* IrPd2In4 (space group I4/mmm): r2SCAN absorption of a small sphere in water (400 to 700 nm) 20 μm²/μm³, absorption of a small sphere in water (700 to 1350 nm) 9.1 μm²/μm³
* Mg14ZnCrO16 (space group Pmmm): r2SCAN+U energy above hull 55 meV/atom, density 3.93 g/cm³